First-principles data

According to r²SCAN, HfSiO4 covered by largely disordered Sc3Pt, with 2 O/nm² at the interface (remark: a learned potential made the glass) has a workfunction of the detached gate metal of 3.126 eV and an unrelaxed W_sep of 3.500 J/m2.
According to r²SCAN, ZrO2 covered by CoMg (remark: a learned potential made the glass) has a workfunction of the detached gate metal of 3.461 eV and an unrelaxed W_sep of 2.030 J/m2.
At the r²SCAN level, Al2O3 covered by crystalline Zr, with 7 O/nm² at the interface (remark: a learned potential made the glass) shows a workfunction of the detached gate metal of 3.639 eV and an unrelaxed W_sep of 2.498 J/m2.
At the r²SCAN level, ZrO2 covered by crystalline CuW, with 4.5 O/nm² at the interface (remark: a learned potential made the glass) shows a workfunction of the detached gate metal of 5.298 eV and an unrelaxed W_sep of 2.813 J/m2.
At the r²SCAN level, HfO2 covered by crystalline MoTiC2, with 7 O/nm² at the interface (remark: a learned potential made the glass) shows a workfunction of the detached gate metal of 5.593 eV.
According to r²SCAN, HfO2 covered by crystalline Mo3WC4 (remark: a learned potential made the glass) has a workfunction of the detached gate metal of 4.149 eV and an unrelaxed W_sep of 1.374 J/m2.